DFT results

## MoSi₄C₅ (P3m1), +0.8% strain applied along the [11-20] axis
PBEsol results
D(E) averaged from about 0.2 eV below to about 0.2 eV above E_F: 0.161 states/eV per atom
strain energy E_s: 0.656 meV atom⁻¹
uniaxial stress σ (positive in tension): 2.941 GPa